PdGaF6 (P-1), (010) surface, 11.2 Å film
functional: HSE06 hybrid DFT
calculated band gap: 0.00 eV

RbO2F2 (C2/m, #12)
functional: HSE06 hybrid DFT
calculated band gap: 0.00 eV

Pd6Ge2Sb (P-62m, #189), (10-10) face, 6.2 Å film
functional: r2SCAN meta-GGA
calculated band gap: 0.00 eV

LaAs2 (P21/c, #14)
functional: HSE06 hybrid DFT
calculated band gap: 0.43 eV